[HSE] diamond-cubic germanium [Fd-3m, No. 227], point defect Cd_Ge, at the measured lattice, charge 0, spin 1, about C3v symmetry, nucleus: Ge with 4 Ge at 2.45 to 2.46 Å, 3.94 Å from the atom with the most spin, mean of 6 alike (remark: probably depends on the cell's size; sensitive to the k-mesh; the isotropic part lacks core polarization): isotropic ⁷³Ge hyperfine coupling a = -1.26 MHz, axial ⁷³Ge hyperfine coupling b (A∥ = a + 2b) = -1.10 MHz
[HSE] tetragonal germanium oxide, point defect Tc_Ge, charge +1, spin 1, about C2h symmetry, nucleus: Ge with 6 O at 1.85 to 1.91 Å, 2.93 Å from the atom with the most spin, mean of 2 alike (remark: the ground state is unsure; the isotropic part lacks core polarization): isotropic ⁷³Ge hyperfine coupling a = -15.9 MHz, axial ⁷³Ge hyperfine coupling b (A∥ = a + 2b) = -0.51 MHz